Simulation summary

## GaAlSb2 [P-4m2], interstitial B, ordered alloy
HSE06 results
nearest-neighbour B–Ga distance, charge state -1: 2.04 Å